Simulation summary

| formula | symmetry | case | functional | work function [eV] |
|---|---|---|---|---|
| Hf8Si | I4/mmm | (100) surface, 9.3 Å film | r2SCAN | 3.6 |
| tetragonal Au4Cu4In (100) surface | I4/m, No. 87 | 16.1 Å thin film | PBEsol | 4.5 |